Computed values

BEEF-vdW run on Al₂NiY [P4/mmm, tetragonal] finished: D(E) averaged from about 0.4 eV below to about 0.4 eV above E_F = 0.663 states/eV per atom
DFT-r2SCAN run on LaSi₂SrZn₂ [C2/m, monoclinic] finished: D(E) averaged from about 0.4 eV below to about 0.4 eV above E_F = 0.353 states/eV per atom, ω_max(Γ) of the simulation cell = 316.2 cm^-1